MACE-MPA-0 (machine-learned potential) gives InAsS2 (R-3m) an elastic constant C44 of 8.60 GPa, a Poisson's ratio (Hill average) of 0.354, a longitudinal speed of sound in a polycrystal of 4.608 km/s, a transverse speed of sound in a polycrystal of 2.190 km/s and an elastic Debye temperature of 253.9 K.
PET-OMat-S (machine-learned potential) predicts that Li2CdSiTe4 (I-42m) (-2.25% uniaxial strain along [001]) has an energy relative to the unstrained cell of 1.324 meV/atom and a uniaxial stress, positive in tension of -0.588 GPa.
r2SCAN gives HfCo4Ge6 (I-42m) a lattice constant a of 6.138 Å, a lattice constant c of 8.524 Å, a density of 8.791 g/cm³ and a mean distance to the nearest neighbour of 2.339 Å.
PET-OMat-S (machine-learned potential) predicts that V2Fe3Ni3 (Pmmm) has a bulk modulus of 148 GPa.